DFT results

Formula, Symmetry, Case, Method, Remark, Result, lab value
InAl2P2As, "I-4m2, No. 119", "(100)-oriented surface, 4.0 Å thin film", r2SCAN+D4, -, surface energy 0.79 J/m², -
Mn2FePtNi6Pd2, "P1, No. 1", -, r2SCAN meta-GGA, -, net moment 1.34 μB per atom, -
TaIr2RuSi2, I4mm, -, MACE-MPA-0 (machine-learned potential), -, volume 13.9 Å³ per atom, -
V, Im-3m, "(10-10) surface, 11.1 Å film", TM, -, work function 4.03 eV, "V (bcc, Im-3m): work function = 4.3 eV (photoelectric emission)"
Ag10In3SnSb2, "Pm, No. 6", "neutral silver vacancy (V_Ag) (site 1 of 10), periodic cell with 32 atoms", DFT (PBEsol), -, density of states within about 0.4 eV of the Fermi level 0.329 states/eV per atom, -
Ga2Al2NP3, Cm, -, HSE06 hybrid DFT, -, volume 17.5 Å³ per atom, -
K4InBr5, "I4/m, No. 87", "(001)-oriented surface, 9.8 Å thin film", HISS, -, ionization potential 5.77 eV, -
BaAgBiS3, "P21/m, No. 11", "(001)-oriented surface, 8.8 Å thin film", optB88-vdW, doubtful: it includes the strain energy of another functional's geometry, surface energy 0.51 J/m², -
magnesium orthogermanate, "Fd-3m, No. 227", "lutetium on the magnesium site (Lu_Mg), on 1 of 8 sublattice sites", HSE06 hybrid DFT, -, calculated widest gap near the Fermi level 4.300 eV; calculated gap between filled and empty levels 0.000 eV, "Mg2GeO4 (spinel, Fd-3m): optical gap = 5.1 eV (film, spectroscopic ellipsometry)"
ScBiO3, "R-3, No. 148", "neutral bismuth vacancy (V_Bi), periodic cell with 30 atoms", DFT (PBEsol), -, calculated widest gap near the Fermi level 1.451 eV; calculated gap between filled and empty levels 0.000 eV, -
LaUAs2, "P4/mmm, No. 123", -, HSE06 hybrid DFT, -, calculated band gap 0.00 eV, -
Ba2Ag2Se3, P-1, "neutral Se vacancy (3-fold site), 28-atom cell, from the pure elements", optB88-vdW, doubtful: it includes the strain energy of another functional's geometry, defect formation energy 3.11 eV, -
Hf4RhIn, P4/mmm, -, PET-OMat-S (machine-learned potential), -, elastic constant C44 72.51 GPa; Poisson's ratio (Hill average) 0.310; longitudinal speed of sound in a polycrystal 3.804 km/s; transverse speed of sound in a polycrystal 1.996 km/s; elastic Debye temperature 242.2 K, -
In4Ga3AlN8, "Cmm2, No. 35", "carbon on the nitrogen site (C_N) (next to 3 Ga and 1 In), on 1 of 16 sublattice sites", r2SCAN+D4, -, substitution energy 3.40 eV, -
V7Si, I4/mmm, -, MACE-MPA-0 (machine-learned potential), -, shear modulus (Hill average) 50.37 GPa; Young's modulus (Hill average) 138.6 GPa; elastic constant C11 261.2 GPa; elastic constant C12 151.4 GPa; elastic constant C13 151.8 GPa; elastic constant C33 238.6 GPa, -
monazite-type lead selenate, -, "neutral lead vacancy (V_Pb), 24-atom cell, chemical potentials of the pure elements", r2SCAN+rVV10, -, defect formation energy 7.11 eV, -
Ti5WGe2Si2, "Cmmm, No. 65", "(010)-oriented surface, 8.7 Å thin film", r2SCAN+SOC, -, work function 3.87 eV, -
Co3NiAg2Al6, "I4mm, No. 107", -, HISS, doubtful, volume 13.3 Å³ per atom, -
AgLaO2, "R-3m, No. 166", -, SevenNet-0 (machine-learned potential), -, shear modulus (Hill average) 22.46 GPa; Young's modulus (Hill average) 62.00 GPa; elastic constant C11 129.0 GPa; elastic constant C12 62.12 GPa; elastic constant C13 58.59 GPa; elastic constant C33 163.0 GPa, -
AgRa2ReS6, "Fm-3m, No. 225", -, r2SCAN meta-GGA, -, energy of formation -0.94 eV per atom, -
Mg2CdZnTe4, Amm2, "neutral Te vacancy (next to 1 Cd, 2 Mg and 1 Zn), 48-atom cell, from the pure elements", DFT-LDA, doubtful: it includes the strain energy of another functional's geometry, defect formation energy 2.95 eV, -
Ba2HfFeO6, "Fm-3m, No. 225", -, BEEF-vdW, -, density of states within about 0.4 eV of the Fermi level 0.341 states/eV per atom; spin polarisation near the Fermi level -96.74 %; largest spin moment on one atom 1.641 μB, -
delafossite PdCoO2, R-3m, "Bi substituting for Co, 25% Bi", r2SCAN meta-GGA, -, lattice constant a 2.985 Å; lattice constant c 18.09 Å; mean distance from the doped site to its 6 nearest neighbours 2.192 Å; change in volume per atom 13.72 %, -
AlPSiS, "P3m1, No. 156", -, PBEsol+D3(BJ), -, hole mass (harmonic mean over directions) 0.606 m_e, -
Pt5Pd3, "R-3m, No. 166", "neutral platinum vacancy (V_Pt) (site 1 of 3), periodic cell with 32 atoms", SCAN, -, density of states within about 0.4 eV of the Fermi level 1.504 states/eV per atom, -
TaPt2, "I4/mmm, No. 139", -, r2SCAN meta-GGA, -, energy of formation -0.81 eV per atom, -
ScTi2Zn6, "P6/mmm, No. 191", "(10-10)-oriented surface, 12.7 Å thin film", HSE06 hybrid DFT, doubtful: it includes the strain energy of another functional's geometry, surface energy 1.67 J/m², -
InGaN2, "Pmc21, No. 26", "(010)-oriented surface, 11.6 Å thin film", PET-OMAD-S (machine-learned potential), -, surface energy 1.47 J/m², -
BaPtZn3, "Cmc21, No. 36", "(010)-oriented surface, 12.0 Å thin film", vdW-DF-C09, doubtful: it includes the strain energy of another functional's geometry, surface energy 1.09 J/m², -
CdZn2HgSe3Te, "Cm, No. 8", -, HSE06 hybrid DFT, -, mean electron mass 0.09 electron masses, -
Na2NiPbO4, "P2/m, No. 10", "fluorine on the oxygen site (F_O) (next to 3 Na, 2 Ni and 1 Pb), 6.25% F-doped", HSEsol, -, calculated widest gap near the Fermi level 0.841 eV; calculated gap between filled and empty levels 0.355 eV; net spin moment of the cell 9 μB; largest spin moment on one atom 1.706 μB, -
Hg2SeTe, "Pmn21, No. 31", "(010)-oriented surface, 9.0 Å thin film", TASK, -, ionization potential 5.18 eV, -